At the transition-state theory on rev-vdW-DF2//r²SCAN+rVV10 level, the reaction O-[C3H9Si]* + Hf(MeCp)2Me(OMe) → O-Hf(MeCp)2(OMe)* + [C3H9Si]Me (Hf(MeCp)2Me(OMe) = methoxo(methyl)bis(methylcyclopentadienyl)hafnium) at a full inhibitor layer of (dimethylamino)trimethylsilane (bound by SiMe3(NMe2) + H* → SiC3H9* + C2H7N; 2.8 per nm²) on amorphous SiO2 with 4.1 OH per nm² (1.45 nm² cell, gas at 10 Pa) (remark: not checked against measurements; from a constrained structure, not a true saddle; one patch of a glass that a learned potential made; the slab has a lower form; with estimated vibrations) shows a log10 of the forward rate constant from the adsorbed state (s⁻¹) at 250 °C of -25.7. According to transition-state theory on HSE06-D3(BJ)//r²SCAN+rVV10, the reaction N-[C4H8O]* + Hf(NEtMe)4 → N-Hf(NEtMe)3* + [C4H8O]NEtMe* (Hf(NEtMe)4 = tetrakis(ethylmethylamido)hafnium) at a full inhibitor layer of butanal (bound by butanal → C4H8O*; 0.9 per nm²) on amorphous Si3N4 with 4.3 NH2 and 4.3 NH per nm² (1.16 nm² cell, gas at 10 Pa) (remark: not checked against measurements; an unconfirmed saddle; crowded by its periodic images; its edge-sharing tetrahedra may be unusually reactive; one patch of a glass that a learned potential made; the slab has a lower form; with estimated vibrations) has a log10 of the forward rate constant from the adsorbed state (s⁻¹) at 250 °C of -16.8.